According to rev-vdW-DF2, Hf(N(CH3)2)(NH3)Cp adsorbed on Hf/N-terminated HfN(100) has a shortest adsorbate-to-substrate Hf–N bond distance of 2.23 angstrom, a shortest Hf-Hf bond length at the adsorbate/surface interface of 3.08 angstrom, a shortest adsorbate-to-substrate N–Hf bond distance of 2.28 angstrom, a shortest adsorbate-to-substrate C–Hf bond distance of 2.54 angstrom, a max. Hf-N bond length (adsorbate) of 2.41 angstrom and a max. C-N bond length (adsorbate) of 1.47 angstrom.